Simulation summary

Task: estimate the MACE-MPA-0 (machine-learned potential) result for CdSc3O (Pm-3m) (remark: without LO-TO splitting).
Answer: highest Γ-point phonon frequency 365 cm^-1

Task: estimate the PBEsol result for Al₅PSb₄ (#82).
Answer: mean long-wavelength refractive index 3.377

Q: What does PET-MAD-S 1.6 (machine-learned potential) give for Zr₂CSi (#26)?
A: The enthalpy of formation is -0.53 eV per atom.

Q: What does r2SCAN give for Ta₃NbMo₂ (#123)?
A: The enthalpy of formation is -0.13 eV per atom.

Q: What does r2SCAN+rVV10 give for Hf₂Al (#189)?
A: The density of states N(E) averaged over approximately E_F ± 0.2 eV is 0.513 states/eV per atom.

Q: What does PBEsol give for Si₅Sn (#156)?
A: The bulk modulus is 79 GPa.

Task: estimate the MS0 result for Sc₂InN₃ (#71) (+3% [100] uniaxial strain).
Answer: volume 12.1 Å3/atom

Q: What does r2SCAN give for RbBr₂ (#139)?
A: The computed lowest direct bandgap is 2.248 eV.